DFT results

compound & symmetry & functional & modulus of rigidity (Hill average) [GPa] & polycrystalline Young's modulus (Hill) [GPa] & highest zone-center phonon frequency of the computed cell [1/cm] & maximum site-projected spin moment [μ_B] & Poisson's ratio (Voigt–Reuss–Hill average) & polycrystalline P-wave velocity [km/s] \\
\hline
CuCd$_{2}$MgO$_{4}$ & Cmmm & PBEsol & 46.92 & 126.4 & 523.2 & 0.559 & 0.347 & 5.483 \\